Calculated properties

We ran DFT-r2SCAN on HfCoGe [Pnma, No. 62] and found that its largest atomic moment is 1.01 μB, its magnetisation is 0.24 T, its size of the spin polarisation at Fermi level is 16 % and its lead of parallel spins over the best other order is 7 meV per magnetic atom.
When A15 Mo3Ga is calculated with DFT-r2SCAN, the root-mean-square Fermi velocity is 4.86 10⁵ m/s, the plasma frequency along a is 4.33 eV, the plasma frequency along b is 4.33 eV and the plasma frequency along c is 4.33 eV.
We ran r²SCANh on AgIn3As2Te2 [Fmm2] and found that its net magnetic moment is 0.00 μB/atom.
When the Fe2Ge3(10-11) surface [R-3c, No. 167] is calculated with DFT-r2SCAN, the surface energy is 1.06 J/m2.
We ran r²SCAN+rVV10 on ordered MgGeAs0.5P1.5 [C2, No. 5] and found that its density is 3.34 g/cm³, its energy above competing phases is 14 meV/atom and its cohesive energy is 3.56 eV/atom.
When CsNa2P [Pmmn] is calculated with BSE on r²SCAN, the linear dichroism of the P K edge is 0.19 Mb and the depth of the P K edge's first peak under the conduction band by the Bethe-Salpeter equation is -1.1 eV.
When chalcopyrite silver aluminum ditelluride is calculated with evGW0, the calculated band gap is 2.47 eV. In the lab, AgAlTe2 (I-42d) shows a band gap of 2.35 eV (chalcopyrite).
When PdSeS [P2_12_12_1, No. 19] is calculated with AMSET without the carriers' screening of phonons (r²SCAN's bands fitted to HSE06's, with spin-orbit coupling), the mobility of electrons at 600 K by AMSET is 187 cm²/(V s), the Seebeck coefficient with 10¹⁹ electrons per cm³ at 600 K by AMSET is -412 μV/K, the mobility of electrons at 600 K by AMSET along the second-best axis is 181 cm²/(V s), the rate at which polar phonons scatter electrons in the pure crystal at 600 K is 13.7 per ps, the share of polar phonons in the pure crystal's scattering of electrons at 600 K is 77 % and the conductivity with 10¹⁹ electrons per cm³ at 600 K by AMSET is 152 S/cm.